Task: estimate the GGA-PBEsol result for Pt<sub>4</sub>Ni<sub>5</sub> [I4/mmm] (+1.6% biaxial strain in (001), no Poisson relaxation).
Answer: average nearest-neighbor distance ⟨d<sub>NN</sub>⟩ 2.559 Å, min. Pt–1NN distance 2.540 Å and longest Pt bond length in the first coordination shell 2.850 Å

Q: What does r²SCAN give for Ti<sub>2</sub>NbVSi<sub>4</sub> [Pmmm] (-1.5% isotropic strain within the (010) plane)?
A: The longest Si bond length in the first coordination shell is 2.925 Å and the ε<sub>⊥</sub> (normal to the (010) plane) is 1.511 %.

Task: estimate the GGA-PBEsol result for Ti<sub>4</sub>RuZn [P4/mmm].
Answer: average DOS within approximately ±0.2 eV of the Fermi level 0.708 states/eV per atom

Q: What does HSE give for CoCr2TiSe6 [R3] (remark: doubtful: the run may have ended in a false, metastable or unconverged electronic or spin state)?
A: The magnetic moment per atom is 0.50 μB per atom.

Q: What does GGA-PBEsol give for Cs<sub>3</sub>RhH<sub>6</sub> [Fm-3m]?
A: The average volume per atom is 18.1 Å³/atom.

Task: estimate the sX-LDA result for Ta<sub>2</sub>Re<sub>7</sub> [P-3m1].
Answer: average DOS within approximately ±0.2 eV of the Fermi level 0.660 states/eV per atom

Task: estimate the MACE-MPA-0+D3(BJ) (machine-learned potential) result for C10H10Cl4N2Pt [C2/m] (at 3 GPa) (remark: without LO-TO splitting).
Answer: ω<sub>max</sub>(Γ) 3204 cm^-1

Q: What does r²SCANh give for ordered In<sub>0.5</sub>Ga<sub>0.5</sub>BAs<sub>2</sub> [Cm] (at p = 5 GPa)?
A: The computed smallest valence-to-conduction band gap at the same k-point is 0.988 eV and the median energy of optical excitations is 5.085 eV.